DFT results

formula & space group & case & theory & remark & result \\
\hline
Mg2ScI6 & P-1 & - & r2SCAN+rVV10 & - & magnetisation 0.037 T \\
BaAgBiTe3 & P21/m & - & r2SCAN + SOC & The undoped crystal's own electrons and holes change the coefficient by 10 μV/K or more up to 10¹⁸ per cm³ at 300 K, up to 10¹⁹ at 600 K and up to 10²⁰ at 900 K, and the second set's often at heavier doping and lower temperature too. Those values, of which some even have their sign reversed, hang on the gap, and on giving electrons and holes the same relaxation time. r2SCAN usually makes a gap too narrow. HSE06 gives these bands a gap of 0.54 eV & undoped conductivity over relaxation time (third, 900 K) 0.056 ×10¹⁸ per Ω m s \\
hexagonal Ge1 S1 & P6$_3$mc, #186 & - & r2SCAN+rVV10 & - & vibrational free energy (200 K) 9 meV/atom \\
Ru(0001) on SiO2(111) (α-cristobalite structure) & - & - & r2SCAN+rVV10 & this method failed a lab check: a work of adhesion's change between two substrates & work of separation 0.32 J/m²; work of adhesion (at most twice the metal's surface energy) 0.32 J/m²; contact angle 155 degrees \\
Hf2Fe3Ir & P63/mmc & - & r2SCAN + SOC & - & orbital moments (spins along a, Hf) -0.015 μB \\
SiGe(110) [F$\bar{4}$3m] with a TlI(001) [Cmcm] overlayer & - & - & r2SCAN+rVV10 with HSE06 band edges & this method missed its lab check & conduction offset (film less substrate) -0.22 eV \\
orthorhombic Ga1 Ni1 Pd14 & Amm2, #38 & - & r2SCAN + SOC & - & magnetic anisotropy constant 0.064 MJ/m³; magnetic anisotropy energy 0.093 meV per magnetic atom \\
tetragonal ordered Sn$_{0.5}$Ge$_{0.5}$O$_2$ & I4$_1$md, #109 & aluminum substitutional on tin (AlSn), in the growth that favours it most & r2SCAN with HSE06 band edges & further charges may be stable & formation energy with Fermi level in mid gap 1.09 eV \\
trigonal H6 Na2 O6 Pt1 & P$\bar{3}$, #147 & at 300 K & r2SCAN+rVV10 & - & four phonon percent of heat carrying phonons scattering 11; tunnelling percent of conductivity 8 \\
MoSi$_2$N$_4$ monolayer/Bi(01$\bar{1}$2) & - & - & r2SCAN+rVV10 & - & spacing 3.513 Å \\
BaCu$_2$Se$_2$(101) [Pnma] with a BaF$_2$(111) [Fm$\bar{3}$m] overlayer & - & - & r2SCAN+rVV10 with HSE06 band edges & - & valence offset (film less substrate) -5.59 eV; conduction offset (film less substrate) 1.56 eV \\
orthorhombic Ba1 F5 Ga1 & P2$_1$2$_1$2$_1$, #19 & sulfur substitutional on fluorine (SF), site 4a at 0.02 0.86 0.0 & r2SCAN with HSE06 band edges & further charges may be stable & emission width at 300 K (electron capture at charge 0) 0.73 eV \\
tetragonal Fe4 Hf5 Ru1 & P4/mmm, #123 & - & r2SCAN + SOC & - & magnetic anisotropy constant -0.85 MJ/m³; magnetic anisotropy energy -0.21 meV per magnetic atom \\
rhombohedral Hg2 I6 Rb1 U1 & R$\bar{3}$, #148 & - & r2SCAN+U & - & field gradient Vzz (Hg) 2.61 ×10²¹ V/m²; field gradient's asymmetry (Hg) 0.00 \\
orthorhombic Cu2 Rb1 Ta1 Te4 & Ama2, #40 & - & r2SCAN + SOC & The undoped crystal's own electrons and holes change the coefficient by 10 μV/K or more up to 10¹⁸ per cm³ at 900 K, and the second set's often at heavier doping and lower temperature too. Those values hang on the gap, and on giving electrons and holes the same relaxation time. r2SCAN usually makes a gap too narrow. HSE06 gives these bands a gap of 1.70 eV & undoped carriers of each sign (600 K) 9.6e+14 per cm³ \\
orthorhombic Co1 Nb1 Pt1 V1 & Pmmm, #47 & - & r²SCAN & - & field gradient's asymmetry (Co) 0.08 \\
frohbergite (FeTe$_2$) & - & - & HSE06 + SOC & - & undoped Seebeck coefficient with scattering by density of states (600 K) 904 μV/K; undoped Seebeck coefficient with scattering by density of states (900 K) 610 μV/K \\
monoclinic Cd2 Se1 Te3 Zn2 & C2, #5 & - & r2SCAN+rVV10 & - & rms displacement at 298 K (Cd, a) 0.145 Å; rms displacement at 298 K (Cd, b) 0.139 Å; rms displacement at 298 K (Cd, c) 0.139 Å; rms displacement at 298 K (Zn, a) 0.128 Å; rms displacement at 298 K (Zn, b) 0.132 Å; rms displacement at 298 K (Zn, c) 0.132 Å \\
rhombohedral Ge7 Ir3 Sr1 & R$\bar{3}$c, #167 & - & r²SCAN & - & field gradient Vzz (Ir) 6.94 ×10²¹ V/m²; field gradient's asymmetry (Ir) 0.66 \\
cubic As1 Ba1 Ir1 & P2$_1$3, #198 & - & r2SCAN+rVV10 & - & quadrupole coupling size (Ir) 573 MHz; highest NQR line (Ir) 287 MHz \\
LaCoN & P42/mmc & - & r2SCAN + SOC & - & magnetic anisotropy constant -0.53 MJ/m³; magnetic anisotropy energy -0.17 meV per magnetic atom \\
HfIrPt & Cmcm & - & r²SCAN & - & quadrupole coupling size (Ir) 271 MHz; highest NQR line (Ir) 137 MHz; field gradient Vzz (Pt) 1.45 ×10²¹ V/m²; field gradient's asymmetry (Pt) 0.19 \\
orthorhombic Al1 Ca2 Si2 & Immm, #71 & - & r²SCAN & - & daylight through a 10 nm film 30 % \\
cubic Ba2 Ce1 O6 Tc1 & Fm$\bar{3}$m, #225 & - & r2SCAN + SOC & - & magnetic anisotropy constant 0.14 MJ/m³; magnetic anisotropy energy 0.13 meV per magnetic atom \\
Sc3IrCu2Al3 & P-62m & - & r²SCAN & - & quadrupole coupling size (Ir) 351 MHz; highest NQR line (Ir) 175 MHz \\
K3B6O10Cl & R3m & holes & HSE06 + SOC & The holes are so heavy that they may hop rather than move in bands, which the calculation assumes & highest power factor over relaxation time (300 K) 2.8 ×10¹⁰ W/(m K² s); highest power factor over relaxation time (600 K) 3.8 ×10¹⁰ W/(m K² s); highest power factor over relaxation time (900 K) 4.0 ×10¹⁰ W/(m K² s) \\
orthorhombic Co1 Ni1 Pt2 & Cmmm, #65 & - & r²SCAN & - & field gradient Vzz (Pt) 8.59 ×10²¹ V/m²; field gradient's asymmetry (Pt) 0.02 \\
monoclinic Ga2 Mg1 O8 V3 & C2, #5 & - & r²SCAN & - & volume 10.3 Å³/atom \\
hexagonal Ba1 Tl2 & P6$_3$/mmc, #194 & hole carriers & HSE06 + SOC & - & Seebeck coefficient at 600 K (doping 1e+20 per cm³) -9 μV/K \\
monolayer phosphorene on Al(110) & - & - & r2SCAN+rVV10 & - & change of vacuum level on adding the sheet 0.514 eV \\
rhombohedral As2 Ge3 Se6 & R$\bar{3}$m, #166 & - & HSE06 + SOC & - & undoped conductivity over relaxation time (c, 300 K) 2.9e-05 ×10¹⁸ per Ω m s; undoped conductivity over relaxation time (c, 600 K) 0.011 ×10¹⁸ per Ω m s; undoped conductivity over relaxation time (c, 900 K) 0.17 ×10¹⁸ per Ω m s \\
monoclinic Co2 La3 Mg3 & C2/m, #12 & - & r²SCAN & - & mean spins with what they induce (Co) 0.52 μB \\